Computed values

amorphous InGaZnO4 of low density (5.53 g/cm³), O atom (bonded to 1 In and 2 Ga at 1.83 to 2.23 Å), defect-free, quenched sample 8 by LAK on r²SCAN geometries (remark: such values missed their lab check; a learned potential made the glass) => quadrupole coupling C_Q of ¹⁷O 5.20 MHz